Computed values

compound & symmetry & functional & effective mass of electrons [m_0] \\
\hline
Sr3Y4O9 & R3, No. 146 & BLYP & 0.45 \\